Simulation summary

Fe$_3$GaP (No. 221) by DFT-PBE -> cell volume per atom 14.7 Å^3/atom
10H-ZnS, +0.5% biaxial strain in the (0001) plane by HSE06@PBE -> theoretical direct gap E$_g$,dir 3.360 eV; vs experiment: unstrained ZnS (β, F-43m): band gap = 3.6 eV (0 K)